Within HSE06, Zr on Hf's site next to Zr on Hf's site in monoclinic HfO2 in P21/c is found to have a binding energy E_b (Zr_Hf× + Zr_Hf× -> (Zr_Hf–Zr_Hf)×, energy released on pairing) of 0.00 eV and a binding energy E_b (Zr_Hf′ + Zr_Hf× -> (Zr_Hf–Zr_Hf)′, energy released on pairing) of 0.10 eV.

Sc replacing Zr paired with Y replacing Zr in monoclinic ZrO₂ in P2₁/c was studied in HSE06, where its binding energy E_b (Fermi level in the middle of the gap, energy released on pairing) equals -0.14 eV and its binding energy E_b (Fermi level at the conduction band minimum, energy released on pairing) equals -0.14 eV.